Si supercell with 1 Si removed and 1 O and 1 H inserted (q = −1, structure 099352)
functional: PBEsol
energy from the start: -0.98 eV